* 2H-AlN, Si dopant on an Al site neighboring a Ti dopant on an Al site, charge -1, spin 3/2, about C1 symmetry, nucleus: Al with 4 N at 1.82 to 1.91 Å, 3.32 Å from the atom with the most spin: DD-PBE0 on HSE06 geometries (remark: the isotropic part lacks core polarization) isotropic component of the aluminum-27 hyperfine interaction 9.22 MHz, b(²⁷Al) = (A$_∥$ − A$_{iso}$)/2 0.43 MHz
* α-Al$_2$O$_3$, Bi dopant on an Al site, charge -1, spin 1/2, about C3 symmetry, nucleus: Al with 6 O at 1.80 to 1.99 Å, 3.92 Å from the atom with the most spin, mean of 3 alike: DD-PBE0 on HSE06 geometries (remark: the isotropic part lacks core polarization) isotropic component of the aluminum-27 hyperfine interaction 3.86 MHz, b(²⁷Al) = (A$_∥$ − A$_{iso}$)/2 0.50 MHz
* orthorhombic HfO$_2$ (space group No. 29), Al dopant on a Hf site neighboring a F dopant on an O site, charge -1, spin 1/2, on the O site with 3 Hf at a mean 2.10 Å, about C1 symmetry, nucleus: Al with 5 O at 1.89 to 2.00 Å and 1 F at 1.94 Å, part of the defect, 3.94 Å from the atom with the most spin: PBEsol on HSE06 geometries (remark: this charge is never the stable one; the electron may be partly the host's own; the isotropic part lacks core polarization) isotropic component of the aluminum-27 hyperfine interaction 0.04 MHz, b(²⁷Al) = (A$_∥$ − A$_{iso}$)/2 -0.37 MHz
* HfSiO4 (space group I41/amd), Al on Si's site next to Ti on Hf's site, charge +2, spin 3/2, about C1 symmetry, nucleus: Al with 4 O at 1.69 to 1.81 Å, part of the defect, 1.81 Å from the atom with the most spin: r2SCAN on HSE06 geometries (remark: the isotropic part lacks core polarization) isotropic component of the aluminum-27 hyperfine interaction -14.6 MHz, b(²⁷Al) = (A$_∥$ − A$_{iso}$)/2 -0.37 MHz
* h-BN (space group P63/mmc), Al on B's site next to N on B's site, at the measured lattice, charge +1, spin 1/2, about C1 symmetry, nucleus: Al with 4 N at 1.74 to 2.04 Å, part of the defect, 2.75 Å from the atom with the most spin: PBEsol on HSE06 geometries (remark: the isotropic part lacks core polarization) isotropic component of the aluminum-27 hyperfine interaction 13.9 MHz, b(²⁷Al) = (A$_∥$ − A$_{iso}$)/2 1.76 MHz